Calculated properties

Q: What does r²SCAN on r²SCAN+rVV10 geometries give for an unsupported (110) nanosheet of 3 cation layers taken from the Pbcn polymorph of TiO₂ (isostructural with α-PbO₂) (indexed with a = 4.5 Å, b = 5.5 Å, c = 4.9 Å, no adsorbates) (remark: not checked against measurements; these methods wrongly put other TiO2 phases below rutile)?
A: The relative energy with respect to the bulk rutile phase (P42/mnm) is 388.9 meV per cation and the E_bulk(parent crystal) − E_bulk(rutile, P42/mnm) is -19.5 meV per cation.